Calculated properties

Ta2S3 in P21/m by r2SCAN → calculated density 8.53 g cm⁻³, formation energy ΔEcp relative to the most competing phases 64 meV/atom, cohesive energy 6.11 eV/atom, total density of states (TDOS) at EF 0.45 per eV per atom
orthorhombic LuGaO3 by r2SCAN+U → calculated density 9.12 g cm⁻³, formation energy ΔEcp relative to the most competing phases 35 meV/atom [measured: LuGaO3 (phase not stated): density 8.8 g/cm³]
UIrSi in Pnma by r2SCAN+rVV10 → calculated density 13.99 g cm⁻³, formation energy ΔEcp relative to the most competing phases 7 meV/atom, cohesive energy 6.95 eV/atom, total density of states (TDOS) at EF 0.44 per eV per atom
Bi23AuTe24Se24 in Cm by r2SCAN+rVV10 → calculated density 7.19 g cm⁻³, formation energy ΔEcp relative to the most competing phases 58 meV/atom, cohesive energy 2.86 eV/atom, total density of states (TDOS) at EF 0.01 per eV per atom
Li2Sr3Sn5 in Cmcm by r2SCAN → calculated density 5.02 g cm⁻³, formation energy ΔEcp relative to the most competing phases 19 meV/atom, cohesive energy 3.11 eV/atom, total density of states (TDOS) at EF 0.30 per eV per atom
In3GaN4 in P63mc by r2SCAN → calculated density 6.76 g cm⁻³, formation energy ΔEcp relative to the most competing phases 22 meV/atom, cohesive energy 3.87 eV/atom
TaVO4 in I41md by r2SCAN+U → calculated density 7.38 g cm⁻³, formation energy ΔEcp relative to the most competing phases -46 meV/atom
indium niobate in P2/c by r2SCAN → calculated density 6.22 g cm⁻³, formation energy ΔEcp relative to the most competing phases -54 meV/atom, cohesive energy 5.85 eV/atom
V4GaAlN2 in P-6m2 by r2SCAN → calculated density 5.86 g cm⁻³, formation energy ΔEcp relative to the most competing phases 46 meV/atom, cohesive energy 5.22 eV/atom, total density of states (TDOS) at EF 0.56 per eV per atom
calcium magnesium silicide in Pnma by PBEsol → calculated density 2.30 g cm⁻³, formation energy ΔEcp relative to the most competing phases -70 meV/atom, total density of states (TDOS) at EF 0.06 per eV per atom
Sc7NbV8O32 in C2 by r2SCAN → calculated density 4.44 g cm⁻³, formation energy ΔEcp relative to the most competing phases 43 meV/atom, cohesive energy 6.45 eV/atom
ScPtAl in Pnma by r2SCANh → calculated density 8.50 g cm⁻³, formation energy ΔEcp relative to the most competing phases -94 meV/atom
Pb2UO5 in P21/c by r2SCAN+rVV10 → calculated density 9.22 g cm⁻³, formation energy ΔEcp relative to the most competing phases 15 meV/atom, cohesive energy 5.64 eV/atom
Ti15VS32 in R-3m by r2SCANh → calculated density 3.16 g cm⁻³, formation energy ΔEcp relative to the most competing phases 28 meV/atom
SrBiO2Cl in Cmcm by r2SCAN → calculated density 6.03 g cm⁻³, formation energy ΔEcp relative to the most competing phases -52 meV/atom, cohesive energy 4.44 eV/atom
Zr5InPb3 in P63/mcm by r2SCAN → calculated density 9.59 g cm⁻³, formation energy ΔEcp relative to the most competing phases -17 meV/atom, cohesive energy 4.77 eV/atom, total density of states (TDOS) at EF 0.58 per eV per atom
pseudobrookite cobalt dititanate by r2SCAN+rVV10 → calculated density 4.32 g cm⁻³, formation energy ΔEcp relative to the most competing phases 10 meV/atom, cohesive energy 6.47 eV/atom
holmium orthovanadate in I41/amd by r2SCAN+rVV10 → calculated density 5.96 g cm⁻³, formation energy ΔEcp relative to the most competing phases -188 meV/atom
ScTi3N4 in Cmmm by r2SCAN → calculated density 5.14 g cm⁻³, formation energy ΔEcp relative to the most competing phases 11 meV/atom, cohesive energy 6.65 eV/atom, total density of states (TDOS) at EF 0.38 per eV per atom
K2Sn3O7 in Pnma by r2SCAN → calculated density 5.37 g cm⁻³, formation energy ΔEcp relative to the most competing phases -61 meV/atom, cohesive energy 4.50 eV/atom
Ge2Te3 in P-31m by optB86b-vdW → calculated density 5.97 g cm⁻³, formation energy ΔEcp relative to the most competing phases 48 meV/atom, total density of states (TDOS) at EF 0.43 per eV per atom
In3AlP4 in P-43m by r2SCAN → calculated density 4.23 g cm⁻³, formation energy ΔEcp relative to the most competing phases 9 meV/atom, cohesive energy 3.50 eV/atom
Sn5SbTe4 in R-3m by r2SCAN+rVV10 → calculated density 6.62 g cm⁻³, formation energy ΔEcp relative to the most competing phases 14 meV/atom, cohesive energy 3.23 eV/atom, total density of states (TDOS) at EF 0.35 per eV per atom
Ta7Al14C18 in P1, nonmagnetic calculation by r2SCAN → calculated density 7.07 g cm⁻³, cohesive energy 6.52 eV/atom, total density of states (TDOS) at EF 0.138 per eV per atom
potassium tetrabromopalladate(II) in P4/mmm by r2SCAN+rVV10 → calculated density 3.67 g cm⁻³, formation energy ΔEcp relative to the most competing phases -17 meV/atom, cohesive energy 3.07 eV/atom [measured: density 3.559 g/cm³]
Y3Al4 in Cmcm by r2SCAN → calculated density 3.78 g cm⁻³, formation energy ΔEcp relative to the most competing phases 57 meV/atom, cohesive energy 4.29 eV/atom, total density of states (TDOS) at EF 0.70 per eV per atom
Sc2GeTe4 in C2/m by r2SCAN → calculated density 5.33 g cm⁻³, formation energy ΔEcp relative to the most competing phases 49 meV/atom, cohesive energy 4.00 eV/atom
Ni7UO2(BO4)2(BO3)2 in Pnnm by r2SCAN+U → calculated density 5.89 g cm⁻³, formation energy ΔEcp relative to the most competing phases -9 meV/atom
Cs3(SH)S in P21/c by r2SCAN+rVV10 → calculated density 3.61 g cm⁻³, formation energy ΔEcp relative to the most competing phases 44 meV/atom, cohesive energy 2.89 eV/atom
HfTaAs in Pnma by r2SCAN → calculated density 13.51 g cm⁻³, formation energy ΔEcp relative to the most competing phases -24 meV/atom, cohesive energy 6.52 eV/atom, total density of states (TDOS) at EF 0.46 per eV per atom
LiZrS2 in R3m by r2SCAN → calculated density 3.68 g cm⁻³, formation energy ΔEcp relative to the most competing phases 62 meV/atom, cohesive energy 5.01 eV/atom, total density of states (TDOS) at EF 0.36 per eV per atom
tetraarsenic trisulfide in R-3m by r2SCAN+rVV10 → calculated density 4.35 g cm⁻³, formation energy ΔEcp relative to the most competing phases 90 meV/atom, cohesive energy 3.12 eV/atom [measured: As4S3 (dimorphite I, Pnma): density 3.51 g/cm³]